crystal; space group; system; functional; remark; result
tetragonal BSi2P(110) surface; I-42d; 5.3 Å thick film; DFT (LDA); doubtful: it includes the strain energy of another functional's geometry; E_surf 1.88 J/m^2
Fe3Co; P4/nmm; (100) surface, 4.2 Å film; DFT-r2SCAN; -; "⟨dNN⟩ 2.419 Å; distance between the top and bottom atomic planes of the slab 2.779 Å; smallest interatomic separation 2.381 Å"